First-principles data

Task: estimate the harmonic transition-state theory on optB88-vdW//rev-vdW-DF2 result for the reaction Ru(acac)2(CO)2* → Ru(acac)2(CO)* + CO* on Ru(0001) precovered with 1.9 acac per nm² (1.59 nm² cell, acac: acetylacetonate) (remark: the same calculation in rev-vdW-DF2 missed its lab check on clean surfaces' barriers; the saddle has no imaginary mode on a rigid slab; any barrier to entering the layer is left out; may be too fast, as any rise to the separated fragments isn't counted).
Answer: log10 of the reactive sticking coefficient at 300 °C, neglecting site blocking by the layer 0.0

Q: What does harmonic transition-state theory on optB88-vdW//rev-vdW-DF2 give for the reaction Rh(cod)(Cp)* → Rh(cyclo[CCHCHCHCH])(cod)* + H* on Rh(111) precovered with 10.2 H per nm² (1.57 nm² cell, cod: 1,5-cyclooctadiene) (remark: the same calculation in rev-vdW-DF2 missed its lab check on clean surfaces' barriers; the barrier may be too high, as the path starts above the reactants' lowest state; any barrier to entering the layer is left out; may be too fast, as any rise to the separated fragments isn't counted)?
A: The log10 of the reactive sticking coefficient at 300 °C, neglecting site blocking by the layer is 0.0.

Q: What does harmonic transition-state theory on RPBE//rev-vdW-DF2 give for scission of Si3H8* into SiH3SiH2SiH2* and H* on the (100) face of the δ phase of Ni2Si terminated by Ni (axes b < a < c) (remark: the barrier may be too low, as DFT didn't follow the whole path; it probably has a faster way to split)?
A: The log10 γ at 300 °C, γ = reaction probability per gas-surface collision is 0.0.

Q: What does harmonic transition-state theory on optB88-vdW//rev-vdW-DF2 give for HCHO* → HCO* + H* on Ir(111) at a MeCp precoverage of 1.9 nm⁻² (supercell area of 1.61 nm²) (remark: the same calculation in rev-vdW-DF2 missed its lab check on clean surfaces' barriers; any barrier to entering the layer is left out; the saddle is mainly another motion than the bond's breaking)?
A: The log10 of the reactive sticking coefficient at 300 °C, neglecting site blocking by the layer is 0.0.

Q: What does harmonic transition-state theory on rev-vdW-DF2 give for MoO2Br2* dissociation to MoO2Br* + Br* on C2H5/Mo(110) with 3.6 C2H5 species/nm² (supercell area of 1.12 nm²) (remark: this method missed its lab check on clean surfaces' barriers; the barrier may be too high, as the path starts above the reactants' lowest state; the saddle has no imaginary mode on a rigid slab; the layer rearranges into a higher form than its reference, and a lower one may exist; may be too fast, as any rise to the separated fragments isn't counted)?
A: The log10 of the reactive sticking coefficient at 300 °C, neglecting site blocking by the layer is 0.0.

Task: estimate the harmonic transition-state theory on RPBE//rev-vdW-DF2 result for bond cleavage in CO2* forming CO* + O* on Si-terminated tetragonal MoSi2(112) after preadsorption of 7.3 O atoms nm⁻² (supercell area of 1.24 nm²) (remark: the layer has a lower arrangement that the search missed; the surface itself rearranges; counts from the reactant's rearranged layer; the top may be too high, as its layer is in a higher form than the reactant's; may include a further rebuilding of the surface; any barrier to entering the layer is left out; only an estimate, as no saddle converged).
Answer: log10 of the reactive sticking coefficient at 300 °C, neglecting site blocking by the layer -6.0